First-principles data

PBEsol gives L12 AlZr₃ a resistivity at 300 K of 32 μΩ cm. Experiment gives it a resistivity of 93 μΩ cm (293 K).

PBEsol gives BaAg (Cmcm) a resistivity at 300 K of 25 μΩ cm.

r²SCAN gives CaRh2 (Fd-3m) a resistivity at 300 K of 75 μΩ cm.

r²SCAN gives InZr₂N (P6₃/mmc) a resistivity at 300 K of 31 μΩ cm.

r²SCAN gives Os₂ThSi₂ (I4/mmm) a resistivity at 300 K of 23 μΩ cm.

r²SCAN predicts that AlIr₂Sc (Fm-3m) has a resistivity at 300 K of 8 μΩ cm.

PBEsol predicts that CaCo2B2 (I4/mmm) has a resistivity at 300 K of 22 μΩ cm.

PBEsol predicts that BiPbPd₃S₂ (R-3m) has a resistivity at 300 K of 44 μΩ cm.

r²SCAN gives PtRhMgSc (P4₂/mmc) a resistivity at 300 K of 8 μΩ cm.

r²SCAN gives SrPdGe2 (Cmcm) a resistivity at 300 K of 33 μΩ cm.

PBEsol predicts that Cu3Au-type CdPt₃ has a resistivity at 300 K of 11 μΩ cm.

r²SCAN gives Ir₂KAs₂ (I4/mmm) a resistivity at 300 K of 30 μΩ cm.

PBEsol gives MgB (P63/mmc) a resistivity at 300 K of 7 μΩ cm.

PBEsol predicts that calcium pernitride (CaN₂) (I4/mmm) has a resistivity at 300 K of 15 μΩ cm.

r²SCAN gives ZrScN₂ (R-3m) a resistivity at 300 K of 13 μΩ cm.

PBEsol gives InHf₃B (Pm-3m) a resistivity at 300 K of 46 μΩ cm.

r²SCAN gives TiYSi₃ (P6₃/mmc) a resistivity at 300 K of 24 μΩ cm.

PBEsol predicts that MgLa₂Si₂Te₂ (P-3m1) has a resistivity at 300 K of 32 μΩ cm.

PBEsol gives Al₂Ga₂K (I4/mmm) a resistivity at 300 K of 14 μΩ cm.

PBEsol gives HfVGaC (P-6m2) a resistivity at 300 K of 55 μΩ cm.

r²SCAN predicts that 1T-nickel ditelluride has a resistivity at 300 K of 26 μΩ cm.

PBEsol predicts that Ga₅CoLu (P4/mmm) has a resistivity at 300 K of 13 μΩ cm.

PBEsol predicts that Ga₂PdTh (Cmcm) has a resistivity at 300 K of 23 μΩ cm.

PBEsol predicts that Ga₅CoSc (P4/mmm) has a resistivity at 300 K of 14 μΩ cm.

PBEsol gives AgPt (P6₃/mmc) a resistivity at 300 K of 4 μΩ cm.

PBEsol gives ReNb (Pm-3m) a resistivity at 300 K of 4 μΩ cm.

r²SCAN gives Be₄NiTi (P-6m2) a resistivity at 300 K of 28 μΩ cm.

r²SCAN predicts that Cu₂ZrP₂ (P-3m1) has a resistivity at 300 K of 23 μΩ cm.

PBEsol predicts that Cd₂Y (P6/mmm) has a resistivity at 300 K of 25 μΩ cm.

PBEsol predicts that Ta₂BSe₂ (P-3m1) has a resistivity at 300 K of 56 μΩ cm.

r²SCAN gives MgCu2-type Al₂Sr (Fd-3m) a resistivity at 300 K of 18 μΩ cm.

PBEsol predicts that Cu₂YLiP₂ (P-3m1) has a resistivity at 300 K of 28 μΩ cm.